DFT results

| compound | space group | system | method | remark | result |
|---|---|---|---|---|---|
| γ′-Ni3Al | Pm-3m | As substituting for Al, 1 in 8 | HLE17 | - | density of states within about 0.4 eV of the Fermi level 0.799 states/eV per atom; spin polarisation near the Fermi level -29.48 %; net spin moment of the cell 3.339 μB; largest spin moment on one atom 0.165 μB |
| triclinic Hf4NbMoC5N | P1 | - | AM05 | doubtful: it includes the strain energy of another functional's geometry | energy of mixing from Hf4NbMoN6 and Hf4NbMoC6 in the Amm2 structure 2.254 meV/atom |
| rhombohedral Cr3W3Pt2 | R32 | - | DFT-PBEsol | - | volume 14.0 Å³/atom |
| tetragonal MgRh4In3 | I4/mmm | neutral In-on-Mg antisite defect (In_Mg), 32-atom cell | r2SCAN+SOC | - | density of states within about 0.4 eV of the Fermi level 0.285 states/eV per atom |